Computed values

Crystal & Symmetry & Case & Theory & Bayesian error estimate σ for the adsorption energy of chlorine (BEEF-vdW) [eV] & BEEF-vdW ensemble standard deviation of the OH adsorption energy [eV] & BEEF-vdW ensemble spread of the difference between the Cl* and OH* binding energies [eV] \\
\hline
tetragonal BeZn$_2$ & P4/mmm & (100) face, slab: large & the study of adsorption in BEEF-vdW (on RPBE's structures) & 0.13 & 0.24 & 0.22 \\